Computed values

1. Na4CdAs2 [R-3m], +2.4% biaxial strain in the (0001) plane, other dimensions held: evGW0@r2SCAN theoretical E_gap 1.32 eV
2. BiSbSe2Te2 [Cm, no. 8], at 1.5 GPa: HSE06 (remark: doubtful: the cells may differ in a second way, such as a distortion that only some of them made, so their differences needn't come from the stated change) theoretical E_gap 0.00 eV